DFT results

At the r2SCAN+rVV10 shifted to the HSE06 gap level, Sn₃SrTe₄ (space group P4/mmm) shows a long-wavelength index of refraction of 5.24, an ion-clamped dielectric constant of 27.5, an optical constant n at 589 nm of 3.27, a long-wavelength refractive-index anisotropy of 0.890, an optical birefringence at 589 nm of 1.237 and an absorption threshold for vertical transitions at α = 1 μm⁻¹ of 0.69 eV.

At the r2SCAN+U shifted to the HSE06 gap level, Li3V5O10 (space group P-1) shows a long-wavelength index of refraction of 2.21, an ion-clamped dielectric constant of 4.86, an optical constant n at 589 nm of 2.39, a long-wavelength refractive-index anisotropy of 0.318, an optical birefringence at 589 nm of 0.486 and an absorption threshold for vertical transitions at α = 1 μm⁻¹ of 2.44 eV.